Simulation summary

formula & symmetry & case & theory & remark & result & lab value \\
\hline
Sr₂Sc₂O₅ (strontium scandium oxide) & P4/mmm, no. 123 & - & SevenNet-0 (machine-learned potential) & without LO-TO splitting & ω_max(Γ) 713 cm-1 & - \\
yttrium bismuthide (YBi) & Pm3̄m, no. 221 & - & RPA@r2SCAN & - & formation energy -0.7 eV per atom & YBi (NaCl type, Fm-3m): formation enthalpy = -44 kcal/mol, or -0.954 eV/atom \\
MnAu₈Cu₂ intermetallic & C2/m, no. 12 & -1.5% (100) biaxial strain & r2SCAN meta-GGA & - & mean atomic volume 16 Å^3/atom & - \\
Nb₁₀Ge₇ (niobium germanide) & P3̄1m, no. 162 & - & PET-MAD-S 1.6 (machine-learned potential) & - & Hill shear modulus 94.43 GPa; VRH Young's modulus 236.8 GPa; elastic stiffness constant C11 308.9 GPa; elastic stiffness constant C12 105.4 GPa; elastic stiffness constant C13 88.83 GPa; elastic stiffness constant C33 263.6 GPa & - \\